Calculated properties

- amorphous Si3N4 with 4.3 NH2 and 4.3 NH per nm², carrying the product of Ru(chd)(CO)3 → Ru(chd)(CO)2* + CO, reaction Ru(chd)(CO)2* + H2 → Ru(chd)(CO)2(H2) (which leaves the surface), 1.16 nm² cell: optB88-vdW//r2SCAN+rVV10 (remark: not checked against measurements; its edge-sharing tetrahedra may be unusually reactive; one patch of a glass that a learned potential made; the slab has a lower form) energy barrier with respect to the adsorbed state 0.84 eV, apparent barrier (transition state vs. separated reactants) 0.63 eV, ΔE, separated reactants → adsorbed products 0.17 eV, ΔE_rxn (separated reactants → separated products) 0.96 eV, product desorption energy 0.78 eV
- the gas-phase ion-pair formation e⁻ + InMe2(dmp) → InMe(dmp)⁺ + CH3⁻ + e⁻, dmp: 3-dimethylaminopropyl: B2GP-PLYP-D3(BJ)//ωB97X-D3(BJ) (remark: not checked against measurements) thermodynamic threshold (T = 0 K) 7.65 eV
- α-cristobalite SiO2 (101) with silanol number αOH = 4.9 nm⁻² (single silanols), C atom (in CHCl3MoO2; bonded to H and 2 O) of the adsorbed product of the step O-MoCl4* + HCOOH → O-MoCl3(O2CH)* + HCl (earlier: MoCl5 binds at O-H and loses Cl as HCl), coverage 0.61 per nm²: r2SCAN+rVV10 (remark: the product may have lower forms) length of the C–H bond 1.09 angstrom, shortest C–O bond length 1.25 angstrom, C-O bond length (max) 1.27 angstrom, height above the topmost non-hydrogen atom of the adsorbate-free surface 2.4 angstrom
- isolated neutral O–Tc atom pair, lowest electronic state found: scalar-relativistic r2SCAN E(next) − E(lowest) for the electron configurations found at R = 1.4 Å 0.07 eV, E(next) − E(lowest) for the electron configurations found at R = 1.5 Å 0.01 eV